DFT results

orthorhombic Ca$_3$Tl$_5$ [No. 63] (geometry optimized at the r²SCAN level, axis convention b < a < c) was studied in LAK + Boltzmann transport with a constant relaxation time (remark: the same calculation in r2SCAN missed its lab check on Hall coefficients for a constant mean free path; a component's sign depends on the scattering that is assumed), where its initial slope dρ_H/dB of the ordinary Hall resistivity for B ∥ a at 295 K (negative if electron-like) equals -5.38 ×10⁻¹⁰ m³/C, its 295 K ordinary Hall coeff. (low field, B along b, − for electrons, + for holes) equals 3.69 ×10⁻¹⁰ m³/C, its ordinary Hall coefficient R$_0$ in the low-field limit (T = 295 K, H ∥ c, negative for electrons) equals -2.58 ×10⁻¹⁰ m³/C and its direction-averaged initial slope dρ_H/dB of the ordinary Hall resistivity at 295 K (negative if electron-like) equals -1.42 ×10⁻¹⁰ m³/C.